[r2SCAN molecular dynamics] S/Mo(100) at a coverage of 15.2 atoms/nm², recoil ejection of S from the surface, PKA: outermost S with 3 S–Mo bonds to the surface, E_PKA = 6.365 eV, direction: outward normal, cell: 0.79 nm², temperature: 0 K, one trajectory: kinetic energy of the sulfur atom's motion normal to the surface at 8.87 fs into the trajectory = 4.99 eV, kinetic energy of the sulfur atom's motion normal to the surface at 19.84 fs into the trajectory = 2.84 eV, kinetic energy of the sulfur atom's motion normal to the surface at 35.14 fs into the trajectory = 1.30 eV, kinetic energy of the sulfur atom's motion normal to the surface at 56.75 fs into the trajectory = 0.67 eV, kinetic energy of the sulfur atom's motion normal to the surface at 82.22 fs into the trajectory = 0.41 eV